First-principles data

## CdP2 (Pna21), Si on P's site, site 4a at 0.12 0.44 0.35
r2SCAN with HSE06 band edges results
zero phonon line (electron capture at charge 0): 1.44 eV
relaxation energy (electron capture at charge 0): 0.15 eV
mean phonon energy (electron capture at charge 0): 31 meV
lower bound on the Huang Rhys factor (electron capture at charge 0): 5.0
classical barrier to nonradiative capture (electron capture at charge 0): 2.73 eV
emission peak if radiative (electron capture at charge 0): 1.29 eV

## Sr2CuWO6 (strontium copper tungstate) (I4/m, tetragonal), (001) facet, top layer a half layer of Sr, then O, from the bulk band edges
r²SCAN results
electron affinity: 1.88 eV

## PbSe0.756S0.244 (Fm-3m, cubic), disordered solid solution
r2SCAN+rVV10 results
volume: 28.3 Å³/atom

## Mo2N (I41/amd), dilute Hf solute on Mo's site
r²SCAN results
heat of solution at saturation: 1.01 eV
change of volume: 3.8 Å³ per solute atom

## BaAgSF (P4/nmm, tetragonal), oxygen dopant on a fluorine site (O_{F})
r2SCAN with HSE06 band edges results
remark: further charges may be stable
unpaired electrons (charge 0): 1
unpaired electrons (charge -1): 0.00

## BiSb2Te3 (P-3m1)
r2SCAN+rVV10 results
formation energy: -0.16 eV/atom

## sapphire (aluminum oxide), magnesium-yttrium pair (Mg_{Al}–Y_{Al})
HSE results
binding energy (positive if they attract) (Mg_Al(+1) + Y_Al(+1) → Mg_Al–Y_Al(+2)): 0.22 eV
binding energy (positive if they attract) (Mg_Al(0) + Y_Al(+1) → Mg_Al–Y_Al(+1)): 0.41 eV
binding energy (positive if they attract) (Mg_Al(0) + Y_Al(0) → Mg_Al–Y_Al(0)): 0.42 eV
binding energy (positive if they attract) (Mg_Al(-1) + Y_Al(0) → Mg_Al–Y_Al(-1)): 0.02 eV

## Ca3Al2O6 (tricalcium aluminate) (I4/mmm, tetragonal), chlorine dopant on an oxygen site (Cl_{O}), crystallographic site 4e, x/a = 0, y/b = 0, z/c = 0.3
r2SCAN with HSE06 band edges results
unpaired electrons (charge +1): 0.00
unpaired electrons (charge 0): 1
unpaired electrons (charge -1): 0.00

## Nd4Ni3O8(105) (I4/mmm, tetragonal), top layer O, then Nd, from the bulk band edges
r2SCAN+U results
remark: 4f levels left out
electron affinity: 3.30 eV

## Ba2TmInSe5(100) (Cmc2_1, orthorhombic), top layer a half layer of Ba2TmInSe5, then Ba2TmInSe5
r2SCAN+rVV10 results
surface energy: 0.83 J/m2

## La2MgGeO6 (R-3), Ge vacancy
r2SCAN with HSE06 band edges results
remark: further charges may be stable
zero phonon line (electron capture at charge -3): 4.20 eV
relaxation energy (electron capture at charge -3): 1.06 eV
mean phonon energy (electron capture at charge -3): 49 meV
lower bound on the Huang Rhys factor (electron capture at charge -3): 21.8
classical barrier to nonradiative capture (electron capture at charge -3): 2.32 eV
emission peak if radiative (electron capture at charge -3): 3.14 eV

## Ca2VN3(010) (C2/c, monoclinic), top layer 2 Ca, then 2 N
r²SCAN results
outer atoms move out from slab middle (Ca): -0.18 Å

## bixbyite indium(III) oxide, W_{i} migration, net charge +6
r²SCAN results
remark: r2SCAN's barrier changed by -1.14 eV from the smaller supercell to the larger, so it may not be converged in the cell's size; In r2SCAN a form with the displaced host atom further from the guest, or the host further rearranged, lies up to 1.2 eV below the lowest compact form; this method missed its lab check
migration barrier (in all three dimensions): 1.99 eV

## Tb3CuSiSe7 (P63), Si vacancy
HSE results
remark: further charges may be stable; 4f levels left out
transition level above valence band (+2/+1): 0.74 eV
transition level below conduction band (+2/+1): 1.61 eV
transition level above valence band (+1/0): 0.84 eV
transition level below conduction band (+1/0): 1.51 eV
transition level above valence band (0/-2): 1.07 eV
transition level below conduction band (0/-2): 1.28 eV

## BaZn(CN2)2(010) (Pbca, orthorhombic), top layer ZnN2, then C, from the bulk band edges
HSE results
ionization energy: 6.19 eV

## Dy3CuGeSe7 (P6_3, hexagonal), nickel dopant on a copper site (Ni_{Cu})
r2SCAN with HSE06 band edges results
zero phonon line (electron capture at charge +1): 1.07 eV
relaxation energy (electron capture at charge +1): 0.53 eV
mean phonon energy (electron capture at charge +1): 11 meV
lower bound on the Huang Rhys factor (electron capture at charge +1): 47.1
classical barrier to nonradiative capture (electron capture at charge +1): 0.14 eV
emission peak if radiative (electron capture at charge +1): 0.54 eV